compound, system, theory, remark, C_Q(⁶⁷Zn) [MHz]
low-density amorphous InGaZnO4 (4.75 g/cm³), "Zn atom (bonded to 4 O at 1.92 to 2.00 Å), sample 4, generated by quenching, no defect introduced", HSE06 on r2SCAN geometries, such values missed their lab check; a learned potential made the glass, -19.5